Simulation summary

outward migration of H at the Si-terminated (021) surface of C49-TiSi2, axes a < c < b, the most weakly bound atom of an adsorbed layer of 9.8 H atoms/nm² (8 per cell), with the others left on the surface, from its most stable site up to 2.37 Å deep to that on the surface
functional: rev-vdW-DF2
remark: not checked against measurements; the real surface would probably be partly covered by its own adatoms; metastable, as a structure with another adatom moved lies lower; not the effective barrier, as the route passes a lower minimum that would trap the atom
transition-state energy relative to the initial state, excluding zero-point energy: 0.05 eV

clean Si(001)-2×1, band of the Ge-Si stretch of SiH bonded to two Cl and Ge (one mode per cell) at the reacting site after the step SiH2Cl2(g) → SiHCl2* + H* (at neighbouring atoms of two dimers in one row (bare Ge and bare Ge)), 2.4 nm² cell
functional: r2SCAN+rVV10
remark: the product may have lower forms
average length of the stretching bonds: 2.359 Å
Cartesian interatomic force constant along the bond: 9.2 eV/Å²
relative contribution of the named vibration to the band: 70 %